Computed values

CCSD(T)//ωB97X-D3(BJ) predicts that the gas-phase dissociation MgCp(vinyl) → MgCp + C2H3 (remark: not checked against measurements) has a bond dissociation energy at 0 K of 3.12 eV.

RPBE//rev-vdW-DF2 gives the surface reaction N2H4(ads) → 2 NH2(ads) on Ru(10-15) with 1.8 preadsorbed Cp ligands per nm² (1.69 nm² cell) (remark: the clean surface's cell may differ in width) an energy of the transition state less that on the clean surface, both relative to the gas of 0.48 eV.

rev-vdW-DF2 predicts that Nb_2 cluster adsorbed on a freestanding MoS2 monolayer with a top-side S vacancy concentration of 1/16 (lowest form found, unreacted with the surface) (remark: the same calculation in r2SCAN+rVV10 missed its lab check; rests on an intact structure that is metastable against reacting with the surface; the flat form isn't level) has an energy per atom relative to the bulk metal of 1.74 eV.

r²SCAN-D4/SMD//B3LYP-D4 with 12 explicit outer waters gives [Ti(C3H3O4)2(OH)2(H2O)] = [Ti(C3H2O4)2(OH)(H2O)]⁻ + H2O + H⁺ in water (ligand, in any protonation state: malonate) (remark: the same calculation in ωB97M-V/SMD missed its lab check; the method's mean absolute error on like measurements is 2.6 log units) a pKa at 25 °C of -2.2.

rev-vdW-DF2//r²SCAN+rVV10 gives the etch step HF(g) → F (on 3 Ti) + H (on 3 Ti) (HF breaking its H-F bond) on TiN(111) with Ti termination, clean (0.93 nm² cell) (remark: not checked against measurements; its electronic state is in doubt; r2SCAN+rVV10's magnetism here may be an artefact) an adsorption energy before reaction (negative if bound) of -0.47 eV and a reaction energy (from the separated reactants to the product) of -3.62 eV.

DFT-r2SCAN predicts that ZB AlN containing 4.17% indium and 4.17% lanthanum (cation basis) (stress-free, one quasi-random Al44In2La2N48 cell) (remark: not checked against measurements) has a lattice constant a of 4.445 Å.

binary-encounter-Bethe (BEB) theory on G0W0 levels//ωB97X-D3(BJ) predicts that gaseous CrO2Cl(NH2) (name: amidochlorodioxochromium) (remark: not checked against measurements) has a peak total electron-impact ionization cross section of 12.3 Å² and an electron energy at the peak of the ionization cross section of 86 eV.

RPBE//rev-vdW-DF2 predicts that H2(ads) on O-precovered Rh(211) with an O areal density of 7.5 × 10^14 cm⁻² (1.07 nm² cell) (remark: the same calculation in rev-vdW-DF2 missed its lab check on clean surfaces) has an adsorption energy (negative if bound) of -0.07 eV.

PBEsol on rescaled r²SCAN geometries gives a freestanding 0.42 nm (01-12) film of Pt2Al3 [P-3m1] (6 atomic layers, 300 K, current along [2-1-10]) (remark: not checked against measurements) a ballistic conductance per width of 4.43 G₀/nm, a ballistic conductance per cross-sectional area of 0.812 ×10¹⁵ S/m², a ratio to the bulk's ballistic conductance per area of 1.67 and a ratio to the bulk's conductivity (at the same constant relaxation time) of 1.22.

r²SCAN ΔSCF on HSE06 geometries gives an O atom (bonded to 2 Al at 1.73 to 1.83 Å and 1 Hf at 2.15 Å; 0.6 Å into the amorphous Al2O3 from the interface) in a stack of o-phase HfO2(100) on an amorphous Al2O3 layer (remark: atoms' shifts narrowly missed their lab check; one small model of the interface) a core-level O 1s binding-energy shift (relative to the mean line inside the amorphous Al2O3) of -0.70 eV.

r²SCAN+rVV10 predicts that the reaction O-SiH2Cl* + H2O → O-SiH2(OH)* + HCl (co-reactant's ligand exchange; following O-H* + SiH2Cl2 → O-SiH2Cl* + HCl; the grafted Si is bonded to one O of the surface) on amorphous InGaZnO4 surface with an OH density of 6.9 nm⁻² (1.16 nm² cell) (remark: this method missed its lab check on barriers; one patch of a glass that a learned potential made; other bonds change too; the saddle covers only part of the step) has an activation barrier (from the adsorbed state) of 1.12 eV, a transition-state energy (relative to the separated reactants) of 0.35 eV and a reverse barrier (from an intermediate) of 1.13 eV.

rev-vdW-DF2 gives outward hopping of N at the Si termination of TaSi2(10-12) (the most weakly bound atom of an adsorbed layer of 4.9 N atoms/nm² (5 per cell), with the others left on the surface, from its most stable site up to 2.15 Å deep to that on the surface) (remark: not checked against measurements) an overall barrier (without zero-point energy) of 0.49 eV, a zero-point correction to the barrier of -0.02 eV and a rate prefactor (300 °C) of 9.3e+12 s⁻¹.

DFT-r2SCAN gives cleavage along a (10-10) plane doped with Cu at Ta sites in TaN [P-6m2] (WC-type structure, 2.95 Cu per nm² or 1 per 4 primitive cells of the plane, neutral cell, cut between atomic planes 1.70 Å apart, with N outermost on one side and Ta on the other) (remark: r2SCAN probably overstates the clean faces' magnetism) a largest atomic magnetic moment (at a rigid opening of 1.4 Å) of 0.48 μB, a largest atomic magnetic moment (at a rigid opening of 2.2 Å) of 0.62 μB and a largest atomic magnetic moment (rigidly separated, far apart) of 0.58 μB.

optB88-vdW//rev-vdW-DF2 gives atomic Cl adsorbed on Si-terminated CoSi2(111) precovered with 4.0 (Cp) per nm² (1.49 nm² cell) (remark: the same calculation in rev-vdW-DF2 missed its lab check on clean surfaces; the surface itself rearranges; the layer rearranges into a lower form than its reference) an adsorption energy (negative if bound) of -3.36 eV.

rev-vdW-DF2//r²SCAN+rVV10 predicts that the etch step (*O)3SiF + HF(g) + NH3(g) → (*O)2SiF2 + *OH + NH3(g) (HF breaking the Si-O back bond, with NH3 as the proton's relay) on F-terminated α-cristobalite SiO2(101) (4.9 F nm⁻²) (1.63 nm² cell) (remark: r2SCAN+rVV10 missed its lab check on barriers; a higher saddle may lie on the way; the saddle covers only a later part of the step; the saddle covers only part of the step) has a reverse barrier (from the adsorbed products) of 0.44 eV.

DFT-r2SCAN gives Ta on Ga's site in Ga7AlAs8 [F-43m] (an ordered alloy, on the 4a site with 4 As neighbours at a mean 2.46 Å) (remark: the spin is unsure) a unpaired electrons (charge +2) of 0.0, a unpaired electrons (charge +1) of 1, a unpaired electrons (charge 0) of 2, a local moment on the Ta atom (charge +1, in its PAW sphere) of 0.63 μB and a local moment on the Ta atom (charge 0, in its PAW sphere) of 1.15 μB.

HSE06 on r²SCAN geometries gives an O atom (bonded to 3 In; 2.64 Å from the defect) at an O vacancy holding one H (charge -1; as H on metal; the missing O was bonded to 3 In; nearest metals In at 1.7 Å, In at 2.3 Å, In at 2.5 Å, In at 3.0 Å and In at 3.0 Å) in amorphous In-Zn oxide (In:Zn = 2:1) (remark: such values missed their lab check; a learned potential made the glass; the structure isn't a minimum in HSE06; it may ionize in a larger cell; metals trap two of the electrons, and in HSE06 such forms are almost never as stable as charge +1) a quadrupole coupling C_Q of ¹⁷O of 5.22 MHz.

HSE06 on r²SCAN geometries predicts that a Zn atom (bonded to 5 O; 3.86 Å from the defect) at an O vacancy with one H 2.2 Å away (charge -1; as H on metal; the missing O was bonded to 2 Ga and 1 Zn; the metals nearest to the vacant site are Ga at 1.6 Å, Zn at 1.7 Å, Ga at 2.7 Å, Zn at 3.1 Å and Zn at 3.2 Å) in amorphous In-Ga-Zn-O (In:Ga:Zn = 1:1:2) (remark: such values missed their lab check; a learned potential made the glass; metals trap two of the electrons, and in HSE06 such forms are almost never as stable as charge +1; includes a lasting rearrangement of the glass) has a quadrupole coupling C_Q of ⁶⁷Zn of 20.9 MHz.

DFT-r2SCAN gives an O atom (bonded to 3 In and 1 Ga; 2.53 Å from the defect) at an O vacancy (charge +2; the missing O was bonded to 2 In, 1 Ga and 1 Zn; nearest metals Zn at 2.2 Å, Ga at 2.3 Å, In at 2.5 Å, In at 2.5 Å and Ga at 3.2 Å) in amorphous In-Ga-Zn oxide (In:Ga:Zn = 4:1:1) (remark: such values missed their lab check; a learned potential made the glass; includes a lasting rearrangement of the glass) a quadrupole coupling C_Q of ¹⁷O of 2.66 MHz and a field-gradient asymmetry η of 0.71.

HSE06 ΔSCF on r²SCAN+rVV10 geometries predicts that an S atom (bonded to 2 H, and to Hf of the surface) of intact adsorbed H2S on HfO2(-111) (monoclinic, fluorinated, F coverage 18.3 nm⁻²) (coverage 0.76 per nm²) (remark: its lab check passed, but had no case like this; the surface is metastable, as it has a lower form; a bond of the surface opens) has a core-level S 2p3/2 binding energy (from the vacuum level of the adsorbate-free surface, calibrated to one measured line) of 170.56 eV.

HSE06 on r²SCAN geometries gives an O atom (bonded to 1 In and 3 Zn; 2.62 Å from the defect) at an O vacancy with one H 2.1 Å away (charge -1; as H on metal; the missing O was bonded to 2 In and 2 Zn; the metals nearest to the vacant site are Zn at 1.7 Å, In at 2.0 Å, Zn at 2.3 Å, In at 2.6 Å and Zn at 2.6 Å) in amorphous In-Zn-O with In:Zn = 1:3 (remark: such values missed their lab check; a learned potential made the glass; it may ionize in a larger cell; metals trap two of the electrons, and in HSE06 such forms are almost never as stable as charge +1) a quadrupole coupling C_Q of ¹⁷O of -1.53 MHz.

TASK on r²SCAN geometries gives Mn-doped SiGe (F-43m, 6.25% of Ge sites substituted, 1.5×10²¹ cm⁻³) (ordered alloy, periodic array of neutral dopants, at the undoped r2SCAN lattice, no spin-orbit coupling) (remark: not checked against measurements; its carriers are neither clearly free nor bound) an energy of the conduction valley at L relative to the band edge (undoped host) of 0.541 eV.

r²SCAN+rVV10 predicts that the etch step (*Ge)(*GeH)2GeF + HF(g) → (*GeH)2GeF2 + *GeH (HF breaking the Ge-Ge back bond) on Ge(110), with one H on each top Ge atom (1.36 nm² cell) has a length of the new Ge-F bond in the product of 1.76 Å and a length of the new Ge-H bond in the product of 1.54 Å.

ωB97M-V/C-PCM//B3LYP-D4 predicts that the silicon nitride wet-etch step in which aqueous F⁻ with NH4⁺ breaks the Si-N bond of the model cluster Si(NH2)(OH)2-NH2 (3 further explicit waters, etchant at 1 mol/L, its parts already together, associative path) (remark: this method missed its lab check; ωB97M-V's Si-N barriers are far below those from measured etch rates) has a Gibbs energy barrier at 25 °C (largest rise from the reactants or any minimum reached first) of 47.2 kJ/mol and a log10 of the Eyring rate per bond in s⁻¹ (25 °C, 1 mol/L of preassociated etchant) of 4.5.